AgZn4Ga5 (space group C2/m) / r2SCAN / ΔEf 0.08 eV/atom